Simulation summary

Formula; Case; Method; Remark; Result
reaction Ir(cod)(Cp)* + H* → Ir(cod)* + CpH* on Ir(111); cod: 1,5-cyclooctadiene; r2SCAN+rVV10//rev-vdW-DF2; "the same calculation in rev-vdW-DF2 missed its lab check; the path may rise further; only an estimate, as no saddle converged"; activation energy relative to the separately adsorbed reactants 1.31 eV
RhF* + H* → Rh* + HF* on Rh(111); -; r2SCAN+rVV10//rev-vdW-DF2; "the same calculation in rev-vdW-DF2 missed its lab check; the saddle is only one stage's, and another may be higher; DFT didn't follow the whole path; the slab's lower magnetic state isn't used"; activation energy relative to the separately adsorbed reactants 1.11 eV
surface reaction CH3CH2OH(ads) + F(ads) → CH3CH2O(ads) + HF(ads) on W(110); -; RPBE//rev-vdW-DF2; a lower minimum lies just before the saddle; activation energy relative to the separately adsorbed reactants 0.44 eV
the reaction CH3C(CH2)CHC(CH3)CH2O* + O* → CH3C(CH)CHC(CH3)CH2O* + OH* on Ru(0001); -; RPBE//rev-vdW-DF2; -; activation energy relative to the separately adsorbed reactants 1.42 eV
Langmuir–Hinshelwood step MoOCl4* + Zn* → MoOCl3* + ZnCl* on the (110) surface of Mo precovered with 14.3 Zn per nm²; surface cell area 1.12 nm²; r2SCAN+rVV10//rev-vdW-DF2; "the same calculation in rev-vdW-DF2 missed its lab check on clean surfaces' barriers; the barrier may be too low, as DFT didn't follow the whole path; DFT didn't follow the whole path"; activation energy relative to the separately adsorbed reactants 0.26 eV
reaction Ta(CH3)* + H* → Ta* + CH4* on N-terminated ε-TaN(10-11); -; optB88-vdW//rev-vdW-DF2; "the same calculation in rev-vdW-DF2 missed its lab check; the saddle is only one stage's, and another may be higher; DFT didn't follow the whole path"; activation energy relative to the separately adsorbed reactants 1.55 eV
reaction TiBr4* + Si* → TiBr3* + SiBr* on Si-terminated C54-TiSi2(111) precovered with 8.8 Si per nm²; surface cell area 1.36 nm²; rev-vdW-DF2; this method missed its lab check on clean surfaces' barriers; "activation energy relative to the separately adsorbed reactants 0.65 eV; ΔETS relative to the clean surface (gas-phase reference for both) 0.96 eV"
cyclo[C(O)CHCHCHCHCHCHCH]* + O* → cyclo[C(O)CCHCHCHCHCHCH]* + OH* on Cu(111); -; optB88-vdW//rev-vdW-DF2; the same calculation in rev-vdW-DF2 missed its lab check; activation energy relative to the separately adsorbed reactants 1.13 eV
reaction MoH2Cp2* + H* → MoH2(Cp)* + CpH* on Si-terminated Mo3Si(110); -; r2SCAN+rVV10//rev-vdW-DF2; "the same calculation in rev-vdW-DF2 missed its lab check; the saddle is only one stage's, and another may be higher; DFT didn't follow the whole path"; activation energy relative to the separately adsorbed reactants 0.75 eV
reaction Ni(Me-amd)* + O* → Ni(CH3NC(CH3)NCH2)* + OH* on Ni(111); Me-amd: N,N'-dimethylacetamidinate; RPBE//rev-vdW-DF2; -; activation energy relative to the separately adsorbed reactants 1.38 eV
MoCl2(a) + H(a) → MoCl(a) + HCl(a) reaction on the Si-terminated (10-11) slab of hexagonal MoSi2; -; r2SCAN+rVV10//rev-vdW-DF2; "the same calculation in rev-vdW-DF2 missed its lab check; a bond is so stretched that an adsorbate may be little more than its pieces; the saddle is only one stage's, and another may be higher; the path may not begin at the reactant's pose; DFT didn't follow the whole path"; activation energy relative to the separately adsorbed reactants 1.48 eV
elementary step AlH(CH3)2Cl* + Ti(CH3)Cl2* → Al(CH3)2Cl* + TiH(CH3)Cl2* on Al-terminated Al3Ti(110); -; rev-vdW-DF2; "this method missed its lab check; the program warned about an electronic state; only an estimate, as no saddle converged"; activation energy relative to the separately adsorbed reactants 0.96 eV
Ta(CH3O)(ads) + H(ads) → Ta(ads) + CH3OH(ads) on Al-terminated Al3Ta(110); -; r2SCAN+rVV10//rev-vdW-DF2; "the same calculation in rev-vdW-DF2 missed its lab check; only an estimate, as no saddle converged"; activation energy relative to the separately adsorbed reactants 2.10 eV